{"compound": "YScSe2", "space_group": "R3m", "method": "r²SCANh", "mass density [g/cc]": 5.46, "formation energy ΔE_cp relative to the most competing phases [meV/atom]": 1}
{"compound": "GeLi2MgTe4", "space_group": "I-4", "system": "(100) surface", "method": "DFT-r2SCAN", "surface energy γ [J m⁻²]": 0.36}
{"compound": "Al2Cu2S3Se", "space_group": "C2", "method": "DFT-r2SCAN", "hydrogenic donor ionization energy E_D [meV]": 55.7, "donor Bohr radius [Å]": 15.8, "effective static dielectric constant seen by a point charge": 8.2}
{"compound": "Ba7MnO16Sr8", "space_group": "C2/m", "method": "r²SCAN0", "average volume per atom [Å^3/atom]": 18.4}
{"compound": "Cd11Hg12O24Sr", "space_group": "C2/m", "method": "r²SCANh", "calculated electronic band gap [eV]": 1.92}
{"compound": "BCNa", "space_group": "P63/mmc", "method": "DFT-HSE06", "calculated electronic band gap [eV]": 1.89}
{"compound": "CuHg3Se4", "space_group": "I-42m", "method": "r²SCAN+rVV10", "calculated electronic band gap [eV]": 0.00}
{"compound": "Cu2GaSSe2", "space_group": "Cc", "method": "DFT-HSE06", "average volume per atom [Å^3/atom]": 20.5}
{"compound": "NaBiO2", "space_group": "C2/c", "method": "r²SCAN, averaged at 300 K, over all directions", "direction-averaged hole mass [mₑ]": 0.84}
{"compound": "Ge2Ni2Sr", "space_group": "I4/mmm", "system": "(103) surface", "method": "BEEF-vdW, on RPBE's structures", "H adsorption energy (BEEF-vdW) [eV]": 0.04, "S adsorption energy (BEEF-vdW) [eV]": -1.51, "E_ads(H) − E_ads(S) (BEEF-vdW) [eV]": 1.54}
{"compound": "SbSc3Se2", "space_group": "C2/c", "method": "r²SCAN+rVV10", "mass density [g/cc]": 5.26, "formation energy ΔE_cp relative to the most competing phases [meV/atom]": 40, "E_coh [eV atom⁻¹]": 5.06, "total density of states (TDOS) at E_F [per eV per atom]": 0.51}
{"compound": "Cu8Mn", "space_group": "I4/mmm", "method": "r²SCAN+rVV10", "calculated electronic band gap [eV]": 0.00}
{"compound": "Tl2TeO2F4", "space_group": "C2/m", "method": "r²SCAN+rVV10", "formation energy [eV atom⁻¹]": -1.75}
{"compound": "NdMn4Al8", "space_group": "I4/mmm", "method": "DFT-r2SCAN", "average volume per atom [Å^3/atom]": 15.9}
{"compound": "hafnium indium carbide MAX phase", "space_group": "P63/mmc", "system": "(0001) surface", "method": "the study of a molecule's splitting in DFT (r²SCAN, on a path from the gas that only a learned potential relaxed)", "remark": "on the Hf side of (0001)", "r²SCAN barrier height E_b for dissociative chemisorption of gaseous H2O [eV]": 0.00}
{"compound": "Ga2La4O9", "space_group": "P21/c", "system": "neutral Ga monovacancy (V_Ga)", "method": "DFT-r2SCAN", "net moment change per monovacancy (ΔM_vac) [Bohr magnetons]": 1}
{"compound": "NaCl-type lanthanum nitride", "method": "r²SCAN+rVV10", "calculated smallest valence-to-conduction band separation at the same k-point [eV]": 0.13}
{"compound": "OSc3Zr", "space_group": "Cm", "system": "(100) surface", "method": "DFT-r2SCAN", "surface energy γ [J m⁻²]": 1.46}
{"compound": "Cu4Si4ThU", "space_group": "P4/mmm", "system": "interstitial F (F_i)", "method": "DFT-r2SCAN", "remark": "with the framework broken", "binding energy for single-F insertion [eV]": 1.45}
{"compound": "BrLa5Sb4", "space_group": "Immm", "method": "r²SCAN+rVV10", "average volume per atom [Å^3/atom]": 33.7}
{"compound": "Mg2N4SiSn", "space_group": "I-42m", "method": "DFT-HSE06", "formation energy [eV atom⁻¹]": -0.73}
{"compound": "calcium orthoplumbate", "space_group": "Pbam", "method": "DFT-r2SCAN", "elastic shear modulus [GPa]": 59, "Young's modulus [GPa]": 152}
{"compound": "orthorhombic CaO3V", "space_group": "Pnma", "method": "DFT-PBEsol", "K_0 [GPa]": 201}
{"compound": "NiSiY2", "space_group": "P21/m", "method": "DFT-r2SCAN", "K_0 [GPa]": 82}
{"compound": "Ag16Al8Ga8Se31Te", "space_group": "P1", "method": "HSEsol", "formation energy [eV atom⁻¹]": -0.65}
{"compound": "Li4MnNb2WO12", "space_group": "P1", "method": "DFT-HSE06", "calculated electronic band gap [eV]": 3.35}
{"compound": "Sm5Tl2", "space_group": "Ibam", "method": "DFT-r2SCAN", "average volume per atom [Å^3/atom]": 30.7}
{"compound": "InN2Zr4", "space_group": "Cmcm", "system": "interstitial Cl (Cl_i)", "method": "DFT-r2SCAN", "remark": "with the framework broken", "binding energy for single-Cl insertion [eV]": -1.99}
{"compound": "Co5Sc4Ti", "space_group": "P4/mmm", "system": "(105) surface", "method": "r²SCAN+rVV10", "surface energy γ [J m⁻²]": 2.19}
{"compound": "Cu2Nb3", "space_group": "I4/mmm", "system": "(001) surface", "method": "RPBE", "O adsorption energy (RPBE) [eV]": -1.104}
{"compound": "FeSb3C8N8H20F24", "space_group": "P1", "method": "HSE06+D3", "remark": "the magnetic order is undecided", "net magnetic moment μ [μB/atom]": 0.05}
{"compound": "inverse perovskite Ca3OSn", "system": "(100) surface", "method": "r²SCAN+rVV10", "remark": "may be polar", "surface energy γ [J m⁻²]": 1.21}